{"compound": "a free-standing (001) film of 6 cation layers cut from polar orthorhombic (Pca21) ZrO2", "system": "polar axis c, with 1 × (O added as a peroxide) on each face per 27 Å² cell, faces named by its polarization as cut", "method": "PBEsol on r2SCAN+rVV10 geometries", "remark": "not checked against measurements; the film left that phase as it relaxed, and what it became depends on the search; rough, as the bare film leaves this phase", "energy change from the bare film (per O added as a peroxide, taking up O2, negative if favorable) [eV]": -0.263}
{"compound": "free-standing (011) slab of polar orthorhombic (Pca21) Hf₀.₅Zr₀.₅O₂ with 8 cation layers", "system": "polar axis c, Hf and Zr in alternate planes, at +1.5% biaxial strain, with 1 × (OH⁻ added on the positive face and H⁺ added on the negative face) per 39 Å² cell", "method": "one-shot HSE06 on r2SCAN+rVV10 orbitals and geometries", "remark": "not checked against measurements; rough, as the bare film leaves this phase", "energy change from the bare film (per pair of charges put on the faces, taking up H2O, negative if favorable) [eV]": -0.705}
{"compound": "a free-standing (001) film of 6 cation layers cut from tetragonal (P42/nmc) HfO2", "system": "indexed on a 3.6 × 3.6 × 5.2 Å cell, with 4 H2O taken up on each face per 25 Å² cell", "method": "LDA on r2SCAN+rVV10 geometries", "remark": "the same calculation in r2SCAN+rVV10 missed its lab check; the film left that phase as it relaxed, and what it became depends on the search", "energy change from the bare film (per H2O taken up, negative if favorable) [eV]": -1.515}